Simulation summary

Q: What does PBE+D3(BJ) give for rhombohedral Bi2SSeTe in No. 160 (R3m ordering, 50% unlike pairs)?
A: The total energy minus that of the R3m configuration in which 100% of pairs are unlike is 3.747 meV per atom.